DFT results

Compound; Space group; Case; Method; Phonon frequency below which 50% of the heat is carried for a grain size of 100 nm [1/cm]; Phonon frequency below which 90% of the heat is carried for a grain size of 100 nm [1/cm]
NiGeTeO6; P-31c, no. 163; at a temperature of 300 K; r2SCAN+U; 108; 283
K2ZrGe2O7; C2/c, no. 15; at a temperature of 300 K; r²SCAN; 72; 285
Gd3SbO3; C2/m, no. 12; at a temperature of 600 K; r²SCAN; 52; 164
Sr2H3I; P-3m1, no. 164; at a temperature of 300 K; r²SCAN; 61; 119
SeS; P1, no. 1; at a temperature of 300 K; r2SCAN+rVV10; 39; 109
PbZrS3; Pnma, no. 62; at a temperature of 300 K; r²SCAN; 56; 148
La2FeSbO7; Imma, no. 74; at a temperature of 600 K; r2SCAN+U; 72; 334
tilasite (CaMg(AsO4)F); -; at a temperature of 300 K; r²SCAN; 115; 396